Simulation summary

BiTe [F-43m]; r2SCAN+D3(BJ) (remark: doubtful: it includes the strain energy of another functional's geometry); energy relative to the rock-salt phase 356.9 meV per atom